Computed values

crystal & system & theory & remark & out-of-plane polar cation–anion displacement in cation layer 1 [Å] & out-of-plane polar cation–anion displacement in cation layer 2 [Å] & out-of-plane polar cation–anion displacement in cation layer 3 [Å] & out-of-plane polar cation–anion displacement in cation layer 4 [Å] & out-of-plane polar cation–anion displacement in cation layer 5 [Å] & out-of-plane polar cation–anion displacement in cation layer 6 [Å] \\
\hline
a shorted capacitor of wurtzite Zn0.67Mg0.33O (0001) between Si-ended CoSi2(111) electrodes & 8 cation planes thick, ordered alloy with zigzag chains of the rarer cation, fluorite-type CoSi2 strained to fit the film, single domain, planes counted from the interface that the polarization points away from & r²SCAN+rVV10 & not checked against measurements; an electrode reconstructed; an interface reacted & 0.67 & 0.62 & 0.62 & 0.62 & 0.62 & 0.61 \\